{"formula": "cubic CdTe", "case": "pair made of substitutional Na on the Cd site and substitutional In on the Cd site, charge 0", "xc": "r2SCAN meta-GGA", "remark": "such values missed their lab check, which had only other elements", "Te 3d binding energy shift relative to defect-free bulk in the initial-state approximation (single atom 5.0 Å from the defect centre) [eV]": -0.55, "initial-state Cd 3d core-level binding-energy shift relative to the perfect crystal, averaged over 2 atoms 6.1 Å from the defect center [eV]": 0.13, "initial-state Cd 3d core-level binding-energy shift relative to the perfect crystal, averaged over 2 atoms 6.2 Å from the defect center [eV]": -0.14, "Cd 3d binding energy shift relative to defect-free bulk in the initial-state approximation (single atom 7.0 Å from the defect centre) [eV]": -0.15}